Calculated properties

Compound, System, Method, Remark, Result
"OH-terminated m-HfO2(-111) (terminal OH: 2.3 nm⁻², bridging OH: 2.3 nm⁻²)", "N atom (bonded to 2 C and Si; one of 2 alike) of intact adsorbed SiH(NMe2)3, adsorbate coverage of 0.76 per nm²", r²SCAN on r²SCAN+rVV10 geometries, -, "ground-state Bader charge of N -1.57 e; Bader charge on N in the core-hole state, including the charge of the hole -1.34 e; increase in the adsorbate's Bader electron population with the core hole (an overestimate of the charge transfer) 0.10; max–min spread in initial-state N 1s chemical shifts among like atoms 0.16 eV"
β-Si3N4(0001) with 6.0 NH2 and 6.0 NH per nm², "surface N atom (bonded to 2 H, and to N of the adsorbate; accepting an H bond from N; 0.7 Å above the adsorbate-free surface's top heavy atom) beside reacted NH (turned into H3N2 (with NH2 from the slab, on Si)), coverage 0.67 per nm²", r²SCAN on r²SCAN+rVV10 geometries, other products may be lower, "ground-state Bader charge of N -0.82 e; Bader charge on N in the core-hole state, including the charge of the hole -0.94 e"